| compound | space group | system | theory | result |
|---|---|---|---|---|
| Ag3Ge3Sc2 | Amm2 | - | DFT (r2SCAN) | density 7.16 g/cm³; E_hull (compound itself excluded from the hull) 98 meV/atom; cohesive energy of the solid 3.89 eV/atom; Fermi-level density of states 0.36 per eV per atom |
| Al2STe2 | Imm2 | - | r²SCAN+rVV10 | density 3.77 g/cm³; E_hull (compound itself excluded from the hull) 33 meV/atom; cohesive energy of the solid 3.86 eV/atom |
| Ta5Ge | R-3m | - | DFT (r2SCAN) | density 15.03 g/cm³; E_hull (compound itself excluded from the hull) 213 meV/atom; cohesive energy of the solid 7.29 eV/atom; Fermi-level density of states 0.79 per eV per atom |
| Ag2Be2SnS5 | P1 | - | r²SCAN+rVV10 | density 4.38 g/cm³; E_hull (compound itself excluded from the hull) 64 meV/atom; cohesive energy of the solid 3.93 eV/atom |
| N2Sc4Zr | P-3m1 | - | DFT (r2SCAN) | density 4.19 g/cm³; E_hull (compound itself excluded from the hull) 26 meV/atom; cohesive energy of the solid 5.72 eV/atom; Fermi-level density of states 0.50 per eV per atom |
| NiS5TiY | P4/nmm | - | r²SCAN+rVV10 | density 3.90 g/cm³; E_hull (compound itself excluded from the hull) 341 meV/atom; cohesive energy of the solid 4.83 eV/atom; Fermi-level density of states 0.38 per eV per atom |
| CrFe2MnMo4Pt8 | P4/mmm | - | DFT (r2SCAN) | density 15.26 g/cm³; E_hull (compound itself excluded from the hull) 25 meV/atom; cohesive energy of the solid 5.64 eV/atom; Fermi-level density of states 0.58 per eV per atom |
| CCaNi | P2_1/m | spin polarisation off | DFT (r2SCAN) | density 4.15 g/cm³; cohesive energy of the solid 4.84 eV/atom; Fermi-level density of states 0.468 per eV per atom |
| Al4O5 | P21/c | - | DFT (r2SCAN) | density 3.53 g/cm³; E_hull (compound itself excluded from the hull) 54 meV/atom; cohesive energy of the solid 6.18 eV/atom; Fermi-level density of states 0.02 per eV per atom |
| BaLaFeMoO6 | P21/m | - | r²SCAN+U | density 6.70 g/cm³; E_hull (compound itself excluded from the hull) 50 meV/atom |
| TmFePd6 | Fm-3m | - | DFT (r2SCAN) | density 11.55 g/cm³; E_hull (compound itself excluded from the hull) 43 meV/atom; Fermi-level density of states 0.44 per eV per atom |
| AuIrO4 | R-3m | - | r²SCAN+rVV10 | density 9.75 g/cm³; E_hull (compound itself excluded from the hull) 72 meV/atom; cohesive energy of the solid 4.30 eV/atom; Fermi-level density of states 0.31 per eV per atom |
| F8SbV | P2_1 | - | r²SCAN+rVV10 | density 3.97 g/cm³; E_hull (compound itself excluded from the hull) 11 meV/atom; cohesive energy of the solid 4.29 eV/atom |
| Ac2AgAs3Ca | R3m | - | r²SCAN+rVV10 | density 6.72 g/cm³; E_hull (compound itself excluded from the hull) 58 meV/atom; cohesive energy of the solid 4.52 eV/atom |
| GeY4 | P-42_1c | - | DFT (r2SCAN) | density 4.76 g/cm³; E_hull (compound itself excluded from the hull) 144 meV/atom; cohesive energy of the solid 4.42 eV/atom; Fermi-level density of states 0.41 per eV per atom |
| ordered ZnSnAs1.5P0.5 | P222_1 | - | r²SCAN+rVV10 | density 5.33 g/cm³; E_hull (compound itself excluded from the hull) 4 meV/atom; cohesive energy of the solid 3.13 eV/atom |